First-principles data

We ran r²SCAN on the 119Sn Mössbauer spectrum of BaPt2Sn2 (P4/nmm) and found that its ⟨δ⟩ relative to CaSnO3 or SnO2 is 1.81 mm/s.

When YPdCuGe2 (I-4m2) is calculated with r²SCAN, the zz component of the Cu electric-field-gradient tensor in its principal axis system is 0.44 ×10²¹ V/m², the Cu quadrupolar asymmetry parameter ηQ is 0.00, the magnitude of CQ(Cu) is 2.35 MHz, the Cu NQR frequency ν_NQR (highest line) is 1.17 MHz, the zz component of the Ge electric-field-gradient tensor in its principal axis system is 4.50 ×10²¹ V/m² and the Ge quadrupolar asymmetry parameter ηQ is 0.18.

When CaCeAc2P4 (P2/m) is calculated with r2SCAN+rVV10, the E_hull is 55 meV atom⁻¹, the cohesive energy (E_coh) is 5.13 eV per atom, the ρ is 5.68 g cm⁻³ and the formation energy with SOC is -1.578 eV per atom.

We ran r2SCAN+U shifted to the HSE06 gap on Sr2Pb2CuFeO6 (Pmc21) and found that its RI (long-wavelength limit) is 2.32, its high-frequency dielectric constant is 5.38, its refractive index at 589 nm is 2.47, its long-wavelength Δn is 0.094, its birefringence (λ = 589 nm) is 0.123 and its threshold energy for direct absorption of 1 per micrometer is 3.05 eV.

When ZrO(SO4) (C2/c) is calculated with HSE06, the calculated band gap is 5.8 eV.

We ran r²SCAN on AgIr2F11 (I4/mcm) and found that its net magnetization is 0.0 μB/atom.

When Rb2PtAs2 (Cmcm) is calculated with r2SCAN+rVV10, the stiffness matrix element C11 is 38.0 GPa, the stiffness matrix element C12 is 17.3 GPa, the stiffness matrix element C13 is 7.6 GPa, the stiffness matrix element C22 is 38.3 GPa, the stiffness matrix element C23 is 24.1 GPa and the stiffness matrix element C33 is 47.3 GPa.

We ran r2SCAN shifted to the HSE06 gap on Ba3SrRu2O9 (C2/c) and found that its threshold energy for direct absorption of 1 per micrometer is 2.88 eV, its calculated absorption onset relative to the band gap is 0.06 eV, its threshold energy for direct absorption of 10 per micrometer is 3.07 eV, its linear absorption coefficient (direct transitions, 589 nm) is 0.00 per μm and its η_max of an ideal 0.5 μm thick solar cell (direct transitions only) is 5.7 %.